Calculated properties

* monoclinic Li2HfZr3N6 [Cm]: PET-OMat-S (machine-learned potential) mean atomic volume 11.9 Å³ per atom
* monoclinic In2Se3S2 [Cm]: r2SCAN+D3(BJ) orientationally averaged effective hole mass (harmonic average) 0.400 mₑ
* monoclinic Tl2ZrSe3 (010) surface [P21/m], 4.0 Å thick: r2SCAN meta-GGA surface energy σ 0.26 J/m^2
* Ca2NI [P63/mmc], La substituting for Ca, 1 in 16: r2SCAN meta-GGA (remark: doubtful) total magnetization of the cell 0.333 μB, largest single-site spin moment (m_max) 0.029 μB
* G-phase MnAl12, Pb-on-Mn substitution, 1/4 substitution: SevenNet-l3i5 (machine-learned potential) substitutional energy 3.73 eV
* Ba4N2F [R-3m], C substituting for N, 1 in 8: r2SCAN meta-GGA a-axis lattice constant 4.012 Å, unit-cell parameter c 43.29 Å, average distance from the dopant site to its 6 nearest neighbors 2.793 Å, relative change in volume per atom 1.726 %
* hexagonal ordered Ta0.375Nb0.625N [P-6m2], Mo-on-Ta substitution (site 1 of 2), doped with 11.1% molybdenum: BEEF-vdW N(E) within ~0.4 eV of E_F 0.184 states/eV per atom
* MgZn5O6 [C2/m], (100) surface, 6.4 Å film: r2SCAN+D4 surface energy σ 1.04 J/m^2